First-principles data

Calculations on the gas-phase abstraction GeH4 + Cl → GeH3 + HCl with PBE0-D3(BJ)//ωB97X-D3(BJ) yield an enthalpy change of the reaction at 298 K of -78.2 kJ/mol.